Computed values

With DFT-r2SCAN, we obtain for S segregated at the Σ9 (114)[1$\bar{1}$0] symmetric tilt grain boundary in bcc Mo (area per solute atom of 0.84 nm²) (remark: only its sign was checked against measurements) an effect of solute on work of separation, per solute atom, Rice-Wang (positive = cohesion-enhancing, negative = embrittling), ground-state solute site on either fracture surface of -2.14 eV and a W$_{sep}$(segregated) − W$_{sep}$(clean), solute at the lowest-energy site on either fracture surface of -0.41 J/m^2.